With r²SCAN+rVV10, we obtain for the (1-10) surface of Li3SiSe4 (P-1) a surface energy γ of 0.26 J/m^2.
With r²SCAN+rVV10, we obtain for the (101) surface of BaCuInS3 (Pna21) (remark: may be polar) a surface energy γ of 0.63 J/m^2.